First-principles data

r2SCAN gives Cs3Ge8Si15 in Pm-3n a G-modulus of 49 GPa and an elastic modulus of 118 GPa.